{"compound": "MgMn2N2", "space_group": "C2/m", "method": "r2SCAN meta-GGA", "largest site-resolved magnetic moment [μ_B]": 2.94, "saturation magnetisation μ_0M_s [T]": 0.00, "magnitude of the spin polarisation P at the Fermi energy [%]": 0.0, "energy advantage of parallel spin alignment over the best alternative arrangement [meV per magnetic atom]": -423}
{"compound": "Cs₂MgMnCl₆", "space_group": "Fm3̄m", "method": "r2SCAN+U", "largest site-resolved magnetic moment [μ_B]": 4.53, "saturation magnetisation μ_0M_s [T]": 0.00, "energy advantage of parallel spin alignment over the best alternative arrangement [meV per magnetic atom]": -2}